Calculated properties

| compound | symmetry | functional | result |
|---|---|---|---|
| MgNi2Ga2 | P4/mbm | r²SCAN | bulk resistivity times mean free path along the axis where the product is largest 14.5 ×10⁻¹⁶ Ω m² |
| tetragonal Ca₂RuGaN (calcium ruthenium gallium nitride) | P4/mmm | r²SCAN | spectral width of the indefinite-permittivity range 0.06 eV; average interband ε₂ between 800 and 2500 nm 40 |
| tetragonal intermetallic Ti₂RhIn | P4/mmm | r²SCAN | Ti 3d projected DOS at the Fermi level (states/eV per Ti atom) 1.44; Rh 4d projected DOS at the Fermi level (states/eV per Rh atom) 0.28; In 5s projected DOS at the Fermi level (states/eV per In atom) 0.026; In 5p projected DOS at the Fermi level (states/eV per In atom) 0.14 |
| Y2CrC2 | C2/m | r²SCAN | atomic volume 16.3 A^3/atom |